DFT results

* bare, distorted (100) surface of cubic TaN, surface Ta atom (bonded to 4 N, and to N of the adsorbate; 0.5 Å below the adsorbate-free surface's top heavy atom) beside intact adsorbed W(NtBu)2(NMe2)2, surface coverage 0.65 nm⁻²: PBEsol ΔSCF on r2SCAN+rVV10 geometries (remark: its lab check passed, but had no case like this; the thin slab distorts; the surface is metastable, as it has a lower form; the slab is probably too thin, so it may be 0.4 eV off; at best metastable, as a reacted form is lower; a bond of the surface opens) core-level Ta 4f7/2 binding-energy shift (relative to the substrate's own line) -0.60 eV
* amorphous Ta2O5 with 4.7 OH groups/nm², surface Ta atom (bonded to 6 O, and to O of the adsorbate; 3.7 Å below the adsorbate-free surface's top heavy atom) beside the adsorbed product of the step O-Hf(C5H5)(NMe2)2* + H2O → O-Hf(C5H5)(NMe2)(OH)* + HNMe2 (earlier: HfCp(NMe2)3 binds at O-H and loses NMe2 as HNMe2), surface coverage 0.79 nm⁻²: HSE06 ΔSCF on r2SCAN+rVV10 geometries (remark: its lab check passed, but had no case like this; one small patch, and a learned potential made the glass; the surface is metastable, as it has a lower form; the product may have lower forms; less sure for a transition metal in a compound) core-level Ta 4f7/2 binding-energy shift (relative to the substrate's own line) -0.11 eV
* hexagonal La2O3(0001) hydroxylated to 10.0 OH groups/nm², Ta atom (in C12H29N3Ta; bonded to 3 N, and to 2 O of the surface) of the adsorbed product of the step O-H* + Ta(NtBu)(NEt2)3 → O-Ta(NtBu)(NEt2)2* + HNEt2, surface coverage 0.83 nm⁻²: r2SCAN ΔSCF on r2SCAN+rVV10 geometries (remark: not checked against measurements; one of several forms of this termination; the surface is metastable, as it has a lower form; the product may have lower forms; a little less sure, as it converged slowly; less sure for a transition metal in a compound) core-level Ta 4f7/2 binding-energy shift (relative to Ta bonded to 4 N in gaseous Ta(NtBu)(NEt2)3) -1.07 eV, final-state (screening) part of the Ta 4f7/2 shift (relative to Ta bonded to 4 N in gaseous Ta(NtBu)(NEt2)3) -0.77 eV
* Si(100)-(2×1), with one NH2 and one H on each dimer, and every NH2 on the same side of the row, Ta atom (bonded to 5 Cl, and to N of the surface) of intact adsorbed TaCl5, coverage 0.85 per nm²: HSE06 ΔSCF on r2SCAN+rVV10 geometries (remark: not checked against measurements; less sure, as electrons probably drifted into a level that the hole pulls down; less sure for a transition metal in a compound) core-level Ta 4f7/2 binding-energy shift (relative to Ta bonded to 5 Cl in gaseous TaCl5) -3.07 eV